Simulation summary

## Sr₂NbInO₆ [Fm3̄m]
DFT-LDA results
computed smallest direct gap: 3.610 eV

## SrPbF₄ [P4/nmm]
vdW-DF-C09 results
volume: 15.7 Å³ per atom

## cubic perovskite BaTiO₃, under biaxial strain of +1.2% in the (001) plane
SCAN results
mean electron mass: 0.65 electron masses
observed: BaTiO3 (P4mm): electron mass = 6.5 m_e (n-type)

## Y₃Sc₂BN₆ [P2/m]
r²SCAN results
hole mass (harmonic mean over directions): 0.346 m_e

## Fe₂IrGa [Fm3̄m], at the lattice parameters of Fe₂CoGa
GGA-PBEsol results
net moment: 1.03 μB per atom

## ordered Sn₀.₁₂₅Si₀.₃₇₅Ge₀.₅ [Amm2], under biaxial strain of +1.2% in the (001) plane
GGA-PBEsol results
energy relative to the unstrained cell: 2.405 meV/atom
mean in-plane stress, positive in tension: 1.438 GPa

## ScInSi₂O₇ [C2]
GGA-PBEsol results
shortest distance from Sc to its first shell of neighbours: 2.081 Å
longest distance from Sc to its first shell of neighbours: 2.167 Å

## Ge2VSbTe5 [P3m1], -2.25% biaxial strain in the (0001) plane
HSE results
remark: doubtful: the run may have ended in a false, metastable or unconverged electronic or spin state
computed band gap: 0.00 eV